Task: estimate the r2SCAN + a Boltzmann size-effect model result for CaPd5 in P6/mmm (averaged over orientations, single crystal with fully diffuse surfaces) (remark: not checked against measurements; its bulk resistivity comes from a calculation that missed its lab check).
Answer: ρ(295 K) of a square wire, w = h = 5 nm 41.7 μΩ cm, ρ(295 K) of a square wire, w = h = 10 nm 30.7 μΩ cm, ρ(295 K) of a square wire, w = h = 20 nm 25.2 μΩ cm and ρ(295 K) of a square wire, w = h = 50 nm 22.0 μΩ cm